First-principles data

## F-covered α-cristobalite SiO2(101) (4.9 F atoms/nm²), one impact of a neutral 25 eV Ar atom, perpendicular incidence, target point 0.1 Å from the highest Si, line 0.72 Å from F lying 1.3 Å above the top and 0.10 Å from Si lying 0.1 Å below the top, substrate at 0 K
r²SCAN molecular dynamics results
remark: one trajectory, not a mean
maximum E_recoil over all F atoms of the slab: 11.95 eV